First-principles data

HSE06 hybrid DFT gives F on O's site in amorphous InGaZnO4 of low density (4.75 g/cm³) (remark: a learned potential made the glass; not checked against measurements; some of its traps are shallow in r2SCAN, and may ionise in a larger cell) a σ of ε(+1/-1) over sites of 0.26 eV. r2SCAN meta-GGA gives oxygen vacancy in amorphous Ga–Zn–O (Ga:Zn = 1:5) (remark: a learned potential made the glass; not checked against measurements; the RPA puts such levels lower in energy) a σ of ε(+2/0) over sites of 0.31 eV, a standard deviation over sites of the transition level ε(+2/0), including any exothermic hop at each charge of 0.27 eV and a σ_sites of the +2/0 transition level, both charges at a single site of 0.28 eV. DD-PBE0 gives an O vacancy occupied by a single H atom in amorphous In-Ga-Zn-O (In:Ga:Zn = 1:3:6) (remark: a learned potential made the glass; not checked against measurements; some of its traps are shallow in r2SCAN, and may ionise in a larger cell) a σ of ε(+1/-1) over sites of 0.20 eV and a standard deviation over sites of the transition level ε(+1/-1), including any exothermic hop at each charge of 0.17 eV. r2SCAN meta-GGA gives one F atom replacing one O atom in amorphous In-Ga oxide (In:Ga atomic ratio 1:2) (remark: a learned potential made the glass; not checked against measurements; some sites trap no further electrons; some of its traps are shallow in r2SCAN, and may ionise in a larger cell) a σ of ε(+1/-1) over sites of 0.31 eV. r2SCAN meta-GGA gives an O vacancy holding two H in amorphous In-Ga-Zn oxide (In:Ga:Zn = 1:2:1) (remark: a learned potential made the glass; not checked against measurements; the RPA puts such levels lower in energy) a σ of ε(+2/0) over sites of 0.18 eV and a standard deviation over sites of the transition level ε(+2/0), including any exothermic hop at each charge of 0.20 eV. HISS predicts that a-InGaZnO (In:Ga:Zn = 2:2:1) with one O atom replaced by F (remark: a learned potential made the glass; not checked against measurements; some sites trap no further electrons; some of its traps are shallow in r2SCAN, and may ionise in a larger cell) has a σ of ε(+1/-1) over sites of 0.27 eV. HSE06 hybrid DFT gives one F atom replacing one O atom in amorphous In-Ga oxide (In:Ga atomic ratio 1:1) (remark: a learned potential made the glass; not checked against measurements; some sites trap no further electrons; some of its traps are shallow in r2SCAN, and may ionise in a larger cell) a σ of ε(+1/-1) over sites of 0.31 eV. DD-PBE0 predicts that substitutional N at the O site in amorphous Ga2O3 (remark: a learned potential made the glass; not checked against measurements, and a related check on crystals missed; a single hole may be bound too weakly) has a σ of ε(+1/0) over sites of 0.52 eV, a σ of ε(0/-1) over sites of 0.20 eV, a site-to-site standard deviation of the charge transition level ε(+1/0) relative to the VBM of 0.54 eV and a site-to-site standard deviation of the charge transition level ε(0/-1) relative to the VBM of 0.22 eV.